Computed values

RbLi2Au3Bi2 (space group R-3m); DFT-r2SCAN; density ρ: 8.30 g cm⁻³; decomposition energy (negative if stable): 100 meV atom⁻¹; E_coh: 2.69 eV per atom; N(E_F): 0.03 per eV per atom
Ca2SnGe2 (space group P4/mbm); anisotropic Eliashberg theory in PBEsol; anisotropic Eliashberg T_c: 0.9 K
TiOF2 (space group P1); DFT-r2SCAN; density ρ: 3.04 g cm⁻³; E_coh: 5.85 eV per atom [observed: TiOF2 (cubic, Pm-3m): density = 3.09 g/cm³ (X-ray diffraction)]
BaAcIn6 (space group Fm-3m); DFT-PBE; density ρ: 7.10 g cm⁻³; decomposition energy (negative if stable): 95 meV atom⁻¹; E_coh: 2.76 eV per atom; N(E_F): 0.61 per eV per atom
LiSrCo4P4 (space group P4/mmm); DFT-PBEsol; mean atomic volume: 14 Å³ per atom
Li2CdGeTe4 (space group I-4); DFT-HSE06; calculated energy band gap: 1.8 eV
NaLiCu2Te2 (space group P2_1/m); DFT-HSE06; calculated lowest direct bandgap: 1.87 eV; density ρ: 5.50 g cm⁻³; decomposition energy (negative if stable): 33 meV atom⁻¹
NaCaPt2P2 (space group P-6m2), wavelength: 633, thickness: 10; DFT-PBEsol; chroma C*: 9; solar absorptivity of a planar surface: 43 %; visible light transmittance of a film 10 nm thick: 50 %; hyperbolic window width ΔE: 1.05 eV; polarization contrast in reflectance at 633 nm: 58 points
CaAgZn (space group Pnma); DFT-r2SCAN; solar absorptivity of a planar surface: 27 %; Q_LSP (−ε′/ε″) at 350 nm: 1.19; optical reflectance for 350 nm light: 58 %; visible light transmittance of a film 10 nm thick: 31 %; polarization contrast in reflectance at 350 nm: 22 points; ratio of the second-largest to the largest principal plasma energy: 0.82
Hg2BOF3 (space group Cm); r2SCAN+rVV10; density ρ: 6.94 g cm⁻³; E_coh: 3.87 eV per atom
Zr3NbO (space group Pm-3m); DFT-r2SCAN; calculated energy band gap: 0.0 eV
Cs3Tl3WO6 (space group R3); DFT-HSE06; calculated lowest direct bandgap: 3.21 eV